Q: What does r2SCAN ΔSCF on r2SCAN+rVV10 geometries give for a Hf atom (bonded to 4 Cl, and to 2 F of the surface) of intact adsorbed HfCl4 on amorphous HfO2 with 6.7 F per nm² (coverage 0.84 per nm²) (remark: its lab check passed, but had no case like this; one small patch, and a learned potential made the glass; the surface is metastable, as it has a lower form; a bond of the surface opens; less sure for a transition metal in a compound)?
A: The Hf 4f7/2 CLS relative to the substrate component is 1.00 eV, the initial-state part of BE(Hf 4f7/2) − BE(substrate Hf 4f7/2) is 0.74 eV and the final-state (screening) contribution to the Hf 4f7/2 binding energy shift from the substrate line is 0.26 eV.